DFT-r2SCAN gives AgBa$_3$Bi$_2$O$_9$ (No. 164) a heat of formation of -1.78 eV per atom.
DFT-r2SCAN gives Co$_5$Ru (No. 38) a closest Co–Co contact distance of 2.41 Å and a d$_{NN}$(Co–Ru) of 2.52 Å.
r²SCAN+rVV10 gives Pb3O2(SO4) (Cmcm) an average Bader charge of Pb of 1.39 e, an average Bader charge of S of 4.07 e and an average Bader charge of O of -1.37 e.
r²SCAN+rVV10 predicts that C$_8$H$_{16}$N$_6$O$_6$S$_2$ (No. 2) has a main component V$_{zz}$ of the EFG tensor at S of -1.13 ×10²¹ V/m², an EFG asymmetry parameter η at the S site of 0.91, an absolute value of the nuclear quadrupole coupling constant of sulfur of 1.89 MHz and a S NQR frequency ν$_{NQR}$ (highest line) of 1.07 MHz.
DFT-HSE06 predicts that Cr4O2SeS (Pm) has a calculated energy gap of 2.00 eV.
r²SCAN+rVV10 predicts that K2TmSbTe4 (P2/m) has an electron effective mass of 0.26 m₀.
r²SCAN+U predicts that Ba$_5$Mn$_4$O$_{21}$Sm$_8$ (No. 87) has an electron eff. mass (ab plane) of 7.3 m₀ and a conduction-band effective mass along c of 1.2 m₀.
DFT-r2SCAN predicts that Co2Pd4As3 (Amm2) has an ε′(633 nm) of 2.1 and an absorptive part ε$_2$ of the complex permittivity for 633 nm light of 21.
DFT-r2SCAN gives Cr$_2$GaS$_8$Ti$_2$ (No. 44) a net magnetization of 0.33 T and a Fermi-level spin polarization of 61 %.
DFT-r2SCAN predicts that NbO$_6$Sr$_2$Ta (No. 225) has a lightness in the CIE L*a*b* color space of 53, a CIE a* of 45, a color parameter b* of 37 and a CIELAB chroma C* of 58.
DFT-r2SCAN predicts that CsLiSnO3 (P21/m) has a heat of formation of -1.86 eV per atom.
DFT-r2SCAN predicts that BaMg$_{12}$ (No. 139) has a hyperbolic bandwidth of 0.00 eV and a mean interband ε″ (800–2500 nm) of 63.